DFT results

Task: estimate the DFT-r2SCAN result for Cs3K2AuSb2 [R-3m] (-1.2% biaxial strain in the (0001) plane).
Answer: energy relative to the unstrained cell 1.591 meV/atom and mean in-plane stress, positive in tension -0.526 GPa

Q: What does SevenNet-0 (machine-learned potential) give for monoclinic Ta$_{6}$O [No. 12] (+2.4% biaxial strain in the (001) plane, other dimensions held)?
A: The energy relative to the unstrained cell is 20.79 meV/atom and the mean in-plane stress, positive in tension is 7.948 GPa.